[r2SCAN on r2SCAN+rVV10 geometries] adsorbate-free Rh(111), surface Rh atom (bonded to 9 Rh, and to C and W of the adsorbate; 0.2 Å above the adsorbate-free surface's top heavy atom; one of 2 alike) beside reacted W(CO)6 (split into C4O4W (on Rh) and 2 × CO (on Rh)), 1.01 nm⁻² coverage (remark: other products may be lower): ground-state partial charge on Rh from Bader analysis = 0.03 e, Q_Bader of Rh (final state, incl. core-hole charge) = -0.08 e, max–min spread in initial-state Rh 3d5/2 chemical shifts among like atoms = 0.05 eV